Simulation summary

compound & symmetry & system & functional & remark & result \\
\hline
Pt2GeSi & P4mm & (110) surface, 4.9 Å film & DFT-PBEsol & - & density of states within about 0.2 eV of the Fermi level 0.177 states/eV per atom \\
fcc copper & - & neutral carbon interstitial (C$_{\mathrm{i}}$), 27-atom host supercell, chemical potentials taken from the elemental phases & DFT-PBEsol & doubtful & defect formation energy 2.9 eV \\